* Sr2Sn3O8 (C2/m, monoclinic): r2SCAN+D3(BJ)-ATM mh* (harmonic average over directions) 4.636 m_e
* Ag3InTiSe4 (P-43m, cubic): WC mh* (harmonic average over directions) 0.607 m_e